First-principles data

Task: estimate the DFT-PBEsol result for the neutral H interstitial (H_{i}) in zirconium niobium tungsten nitride ZrNbW2N4 [Pmm2] (32 atoms per supercell).
Answer: maximum host-atom displacement Δr_max 0.075 angstrom

Task: estimate the r²SCAN+D3(BJ) result for the neutral Li interstitial (Li_{i}) in hafnium niobium sulfide HfNbS4 [P-3m1] (24 atoms per supercell).
Answer: maximum host-atom displacement Δr_max 0.148 angstrom

Task: estimate the PBE+D3(BJ) result for a neutral H interstitial in Hf2SSeTe2 [P3m1] (24-atom cell).
Answer: maximum host-atom displacement Δr_max 0.147 angstrom

Q: What does DFT (LDA) give for the neutral H interstitial (H_{i}) in tin silicide SnSi11 [R3] (24 atoms per supercell)?
A: The maximum host-atom displacement Δr_max is 0.402 angstrom.

Q: What does DFT-PBEsol give for a neutral O interstitial in α-CsCl [Pm-3m] (32-atom cell)?
A: The maximum host-atom displacement Δr_max is 0.490 angstrom.

Task: estimate the DFT-r2SCAN result for the neutral H interstitial (H_{i}) in Mg-Sc compound MgSc7 [P-6m2] (24 atoms per supercell).
Answer: maximum host-atom displacement Δr_max 0.022 angstrom

Task: estimate the DFT-PBE result for the neutral B self-interstitial (B_{i}) in ordered Hf0.5Ti0.5B [P2_1/m] (32 atoms per supercell).
Answer: maximum host-atom displacement Δr_max 0.405 angstrom

Q: What does DFT-PBEsol give for a neutral Li interstitial in FeAl2O4 [Fd-3m] (28-atom cell)?
A: The maximum host-atom displacement Δr_max is 1.220 angstrom.

Q: What does rev-vdW-DF2 give for the neutral H interstitial (H_{i}) in Sc2Ge2Te5 [P-3m1] (36 atoms per supercell)?
A: The maximum host-atom displacement Δr_max is 0.120 angstrom.

Q: What does DFT-PBE give for a neutral vacancy on the O sublattice (VO) (next to 2 Nb) in zirconium niobium oxide ZrNbO4 [P-4m2] (24 atoms per supercell)?
A: The maximum host-atom displacement Δr_max is 0.453 angstrom.

Q: What does rev-vdW-DF2 give for the neutral Mo self-interstitial (Mo_{i}) in ordered W0.5Mo0.5SeTe [P-6m2] (24 atoms per supercell) (remark: doubtful: the cells may differ in a second way, such as a distortion that only some of them made, so their differences needn't come from the stated change)?
A: The maximum host-atom displacement Δr_max is 1.275 angstrom.

Task: estimate the DFT-PBEsol result for the neutral O self-interstitial (O_{i}) in ordered Mg0.4Zn0.6O [Imm2] (30 atoms per supercell).
Answer: maximum host-atom displacement Δr_max 0.736 angstrom

Q: What does rev-vdW-DF2 give for the neutral Li interstitial (Li_{i}) in lead tin oxide Pb2SnO3 [P2_1/m] (24 atoms per supercell)?
A: The maximum host-atom displacement Δr_max is 0.432 angstrom.

Q: What does DFT (LDA) give for the neutral H interstitial (H_{i}) in PTO [P4mm] (30 atoms per supercell)?
A: The maximum host-atom displacement Δr_max is 0.232 angstrom.

Q: What does DFT-PBEsol give for the neutral Cu interstitial (Cu_{i}) in alpha-chromium(III) oxide (40 atoms per supercell)?
A: The maximum host-atom displacement Δr_max is 0.197 angstrom.

Q: What does DFT-PBEsol give for the neutral In self-interstitial (In_{i}) in indium scandium gallium oxide In2ScGaO6 [R3] (40 atoms per supercell)?
A: The maximum host-atom displacement Δr_max is 0.672 angstrom.